Computed values

According to r2SCAN, As₃Ca₃Ir₂ [Cmcm, no. 63] has an average QTAIM charge of Ca of 1.39 e, an average QTAIM charge of Ir of -1.08 e and an average QTAIM charge of As of -0.67 e.
At the r2SCAN level, gamma-N₅P₃ shows an elastic tensor component C11 of 882 GPa, an elastic tensor component C12 of 12.9 GPa, an elastic tensor component C13 of 27.6 GPa, an elastic tensor component C22 of 298 GPa, an elastic tensor component C23 of 38.7 GPa and an elastic tensor component C33 of 192 GPa.